Computed values

Calculations on LiCuAl2Se2S2 (C2, #5) ((1,1) superlattice) with LDA (remark: doubtful: it includes the strain energy of another functional's geometry) yield a formation energy per atom of -1.00 eV per atom.
With r²SCAN, we obtain for PdCuTe4 (P2/m, #10) an average distance from Te to its 3 nearest neighbors of 2.720 Å.